Calculated properties

* (11$\bar{2}$0)-oriented ordered In$_{0.5}$Al$_{0.5}$As$_{0.5}$Sb$_{0.5}$ surface (R3m), 8.6 Å thin film: LDA (remark: doubtful: it includes the strain energy of another functional's geometry) specific surface energy 0.53 J m-2
* Nb (columbium), (001) face, 11.4 Å thin film: CHGNet 0.3.0 (machine-learned potential) specific surface energy 1.95 J m-2 [observed: Nb (Im-3m): mean surface energy = 2.1 J/m² (high temperature, near melting point)]
* PdPb2 (I4/mcm), (101) surface, 6.8 Å film: MACE-MPA-0 (machine-learned potential) specific surface energy 0.51 J m-2
* Mg6SiSnGe (Imm2), (100) surface, 9.2 Å film: PW91 (remark: doubtful: it includes the strain energy of another functional's geometry) specific surface energy 0.68 J m-2
* (11$\bar{2}$0)-oriented LiPt surface (P$\bar{6}$m2), 8.3 Å thin film: LDA specific surface energy 2.06 J m-2
* (001)-oriented WMo$_{2}$ surface (Fmmm), 6.7 Å thin film: WC (remark: doubtful: it includes the strain energy of another functional's geometry) specific surface energy 3.19 J m-2
* (010)-oriented Zr$_{2}$GaBi surface (Amm2), 3.9 Å thin film: PBE (remark: doubtful: it includes the strain energy of another functional's geometry) specific surface energy 1.28 J m-2
* (100)-oriented Ti$_{2}$PtPdSi$_{2}$ surface (Pmn2$_{1}$), 5.7 Å thin film: PBE specific surface energy 2.19 J m-2